trigonal In5AlP5As [P3m1] / r²SCANh / calculated smallest direct gap: 1.399 eV